Simulation summary

We ran r²SCAN on tetragonal FeAuAl2 (space group P4/mmm) and found that its unscreened free-carrier plasma energy ħω_p is 3.98 eV, its minimum Drude plasma frequency over polarization directions is 3.88 eV, its lowest plasmon energy ħω_pl is 18.00 eV, its localized surface plasmon resonance quality factor −ε_1/ε_2 at 633 nm is 0.21, its fraction of incident sunlight absorbed by an opaque specimen is 41 % and its luminous transmittance T_lum for a 10 nm thin film is 24 %.